DFT results

We ran r²SCAN+rVV10 on recoil-free γ-ray resonance absorption by gold-197 in gold(III) iodide (AuI3) (space group P-1) and found that its ΔEQ(Au) is -0.53 mm/s, its electric field gradient Vzz at Au is -4.69 ×10²¹ V/m² and its asymmetry parameter of the electric field gradient at Au is 0.65.
When recoil-free γ-ray resonance absorption by iridium-193 in HfRhIrSn (space group I-4m2) is calculated with r2SCAN meta-GGA, the ΔEQ(Ir) is -1.45 mm/s, the electric field gradient Vzz at Ir is -9.38 ×10²¹ V/m² and the asymmetry parameter of the electric field gradient at Ir is 0.00.
When recoil-free γ-ray resonance absorption by iridium-193 in SrIr2Al9 (space group P6/mmm) is calculated with r2SCAN meta-GGA, the ΔEQ(Ir) is -1.21 mm/s, the electric field gradient Vzz at Ir is -7.84 ×10²¹ V/m² and the asymmetry parameter of the electric field gradient at Ir is 0.00.
When recoil-free γ-ray resonance absorption by iridium-193 in ZrIr (space group Cmcm) is calculated with r2SCAN meta-GGA, the ΔEQ(Ir) is 1.64 mm/s, the electric field gradient Vzz at Ir is 10.0 ×10²¹ V/m² and the asymmetry parameter of the electric field gradient at Ir is 0.62.
We ran r2SCAN meta-GGA on recoil-free γ-ray resonance absorption by gold-197 in AgAuIn2O4 (space group P-6m2) and found that its ΔEQ(Au) is -2.96 mm/s, its electric field gradient Vzz at Au is -27.9 ×10²¹ V/m² and its asymmetry parameter of the electric field gradient at Au is 0.00.
When the 197Au Mössbauer spectrum of BaAuBi (space group P63/mmc) is calculated with r²SCAN+rVV10, the ΔEQ(Au) is 3.50 mm/s, the electric field gradient Vzz at Au is 33.0 ×10²¹ V/m² and the asymmetry parameter of the electric field gradient at Au is 0.00.
We ran r2SCAN meta-GGA on the 193Ir Mössbauer spectrum of SrIrZn2 (space group Cmcm) and found that its ΔEQ(Ir) is 1.46 mm/s, its electric field gradient Vzz at Ir is 9.42 ×10²¹ V/m² and its asymmetry parameter of the electric field gradient at Ir is 0.20.
We ran r2SCAN meta-GGA on the 193Ir Mössbauer spectrum of RhIrZn4Si2 (space group P-6m2) and found that its ΔEQ(Ir) is -0.14 mm/s, its electric field gradient Vzz at Ir is -0.93 ×10²¹ V/m² and its asymmetry parameter of the electric field gradient at Ir is 0.00.